DFT results

A C atom (in CHMnO2; bonded to H and 2 O) of the adsorbed product of the step O-Mn(EtCp)* + HCOOH → O-Mn(O2CH)* + EtCpH (earlier: Mn(EtCp)2 binds at O-H and loses EtCp as EtCpH) on α-cristobalite SiO2(101) slab with single (Q3) silanols at a coverage of 4.9 nm⁻² (coverage 0.61 per nm²) was studied in r2SCAN+rVV10 (remark: the product may have lower forms), where its bond length C-H equals 1.10 Å, its shortest bond length C-O equals 1.24 Å, its longest bond length C-O equals 1.28 Å and its height above the adsorbate-free surface's top heavy atom equals 2.5 Å.
Ni_Y in cubic Y2O3 (charge -2, spin 1/2, on the Y site with 6 O at a mean 2.28 Å, about C1 symmetry, nucleus: Y with 6 O at 2.22 to 2.33 Å, 3.24 Å from the atom with the most spin) was studied in DD-PBE0 on HSE06 geometries (remark: hardly checked against measurements for such a metal; the isotropic part lacks core polarization), where its isotropic ⁸⁹Y hyperfine coupling a equals 3.35 MHz and its axial ⁸⁹Y hyperfine coupling b (A∥ = a + 2b) equals 0.18 MHz.
Within RPBE, N diffusion along the coincident-site Ir(111)/Al2O3(0001) heterointerface (Al-terminated α-Al2O3) (matched at 3:1 surface cells, rotated by 30°, Al2O3 strained by -1.1% and -1.1%) (remark: the same calculation in r2SCAN missed its lab check; an idealized interface; the cell's two interfaces act on each other across the thin layer) is found to have an energy of the substitutional N above the most stable state of N there of 0.83 eV and an energy of the interstitial N above the most stable state of N there of 0.00 eV.
the aqueous cleavage of the Ge-O bond of GeH2(SiH3)-OH (a cluster model of SiGe) by water (3 further explicit waters, in pure water, associative path) was studied in ωB97M-V/SMD//B3LYP-D4 (remark: this method missed its lab check), where its Gibbs energy of the reactant complex relative to the separated reactants (25 °C) equals 16.6 kJ/mol, its Gibbs energy of the intermediate relative to the separated reactants (adduct, 25 °C) equals 104.3 kJ/mol and its Gibbs energy of the product complex relative to the separated reactants (25 °C) equals 15.3 kJ/mol.